Calculated properties

Ti$_{2}$Co$_{2}$Cu$_{2}$GaAl (space group P-4m2, tetragonal); GGA-PBEsol; electronic density of states near the Fermi level (within about 0.2 eV) 0.900 states/eV per atom
URhGa5 (space group P4/mmm), +2.4% uniaxial strain along [100]; r²SCAN; electronic density of states near the Fermi level (within about 0.2 eV) 0.478 states/eV per atom; strain energy per atom 6.007 meV per atom; uniaxial stress (tension positive) 4.507 GPa
PdCu$_{2}$Al$_{3}$ (space group P4/mmm, tetragonal), +1.6% biaxial strain parallel to (001), zero out-of-plane strain; LDA; electronic density of states near the Fermi level (within about 0.2 eV) 0.260 states/eV per atom
YScAu$_{2}$Si$_{2}$ (space group P3m1, trigonal), using the YScAu$_{2}$Ge$_{2}$ cell parameters; r²SCAN+rVV10 (remark: doubtful: the average over energy may be far from the value at the Fermi level itself, and can even change the other way); electronic density of states near the Fermi level (within about 0.2 eV) 0.356 states/eV per atom
TiCo$_{2}$NiSi$_{4}$ (space group Pm, monoclinic); OFR2; electronic density of states near the Fermi level (within about 0.2 eV) 0.468 states/eV per atom
TiCo$_{4}$Ge$_{3}$ (space group I4/mmm, tetragonal), +2.4% biaxial strain parallel to (001), zero out-of-plane strain; r²SCAN; electronic density of states near the Fermi level (within about 0.2 eV) 0.236 states/eV per atom; electron spin polarization in an energy window around E$_{F}$ 65.83 %; largest local magnetic moment (spin contribution) 1.086 Bohr magnetons
ScFeC2 (space group Amm2); LDA+U; electronic density of states near the Fermi level (within about 0.2 eV) 0.664 states/eV per atom; mean Fermi speed 2.324 10⁵ m/s; electron spin polarization in an energy window around E$_{F}$ -16.54 %; largest local magnetic moment (spin contribution) 0.602 Bohr magnetons
W$_{2}$Ru$_{5}$Co (space group Amm2, orthorhombic); r²SCAN (remark: doubtful: the average over energy may be far from the value at the Fermi level itself, and can even change the other way); electronic density of states near the Fermi level (within about 0.2 eV) 0.836 states/eV per atom